{"formula": "trigonal Fe8O9", "sg": "P-3", "xc": "r2SCAN+U", "V/N [Å³/atom]": 10}